Calculated properties

Q: What does B3LYP-D4/C-PCM give for the sixth intermediate in the aqueous oxidation of the Cd-Te bond of Cd(OH)(H2O)2-TeH (a cluster model of CdTe) by H2O2 (3 further explicit waters, etchant at 1 mol/L, multistep oxidation; at this point: with the bond whole and a new group other than water on the metal after the oxidant has split)?
A: The Cd-Te distance (bond to the leaving group) is 2.849 Å.